First-principles data

MnB₂ (P6/mmm), Br dopant on a B site (BrB), 1-in-16 replacement by HSE06 → total magnetic moment per cell 0.093 Bohr magnetons, maximum local spin moment 3.789 Bohr magnetons
BaSr₃Zr₄O₁₂ (Pm), neutral Sr vacancy (VSr) (site 1 of 3), 40 atoms/cell by r²SCAN → total magnetic moment per cell 2 Bohr magnetons, maximum local spin moment 0.201 Bohr magnetons
CaWO₄ (C2/c), Nb dopant on a W site (NbW), 1-in-4 replacement by PBEsol+U → total magnetic moment per cell 1 Bohr magnetons, maximum local spin moment 0.143 Bohr magnetons
BaCrO4 (I41/amd), Cs substituting for Ba, 1 in 6 by LDA+U (remark: doubtful) → total magnetic moment per cell 0.356 Bohr magnetons, maximum local spin moment 0.038 Bohr magnetons
In₇NP₆ (Imm2), neutral In vacancy (VIn) (site 4 of 4), 28 atoms/cell by LDA → total magnetic moment per cell 0.948 Bohr magnetons, maximum local spin moment 0.296 Bohr magnetons
Tl2PdClBr3 (Amm2), neutral Br vacancy (site 2 of 2), 28-atom cell by PBEsol+SOC → total magnetic moment per cell 0.994 Bohr magnetons, maximum local spin moment 0.584 Bohr magnetons, maximum on-site orbital magnetic moment (absolute value) 0.209 Bohr magnetons
Cs4AuBr3 (Cmmm), Te substituting for Br (site 1 of 2), 1 in 12 by r2SCAN+D3(BJ)-ATM → total magnetic moment per cell 1 Bohr magnetons, maximum local spin moment 0.796 Bohr magnetons
HP2-SiS2 (P21/c), Na substituting for Si (site 3 of 3), 1 in 12 by r2SCAN+D3(BJ) → total magnetic moment per cell 1 Bohr magnetons, maximum local spin moment 0.278 Bohr magnetons